Simulation summary

Formula & Symmetry & Method & Remark & Formation energy [eV per atom] & expt. \\
\hline
VSe4 & C2/c & DFT (LDA) & - & -0.41 & - \\
Sc2Ge2S5 & P-3m1 & PET-MAD-S 1.6 (machine-learned potential) & doubtful: it includes the strain energy of another functional's geometry & -1.27 & - \\
HfGeSiN4 & I212121 & PET-OMAD-S (machine-learned potential) & - & -0.95 & - \\
CoPtNi2 & Pmmm & revPBE & doubtful: it includes the strain energy of another functional's geometry & -0.02 & - \\
In6P3As2Sb & P3m1 & DFT-PBEsol & - & -0.15 & - \\
Li2CaI4 & P-42m & LAK & doubtful: it includes the strain energy of another functional's geometry & -1.62 & - \\
SiO2 & I41/amd & PBE+D3(BJ) & doubtful: it includes the strain energy of another functional's geometry & -2.67 & SiO2 (phase not stated): formation enthalpy -3.144 eV/atom (298 K, rotating bomb calorimetry) \\
ordered Sn0.5Si0.25Ge0.25O2 & Immm & DFT-PBE & - & -1.79 & - \\
ordered TaMoGe0.5Si3.5 & Imm2 & PET-OMat-S (machine-learned potential) & - & -0.38 & - \\
ZrSi6C4Ge3 & R3m & PET-OMAD-S (machine-learned potential) & - & 0.06 & - \\
HfTiN & Pmn21 & DFT-PBE & - & -1.25 & - \\
Al2PAs & P3m1 & DFT-PBEsol & - & -0.49 & - \\
LaYGa2O6 & I-42m & DFT (r2SCAN) & - & -2.93 & - \\
LaLu5Al2O12 & Cm & DFT (r2SCAN) & - & -3.72 & - \\
TiSnS2Se2 & Pm & rev-vdW-DF2 & - & -0.77 & - \\
HfTaCSi & R3m & DFT-PBEsol & - & -0.60 & - \\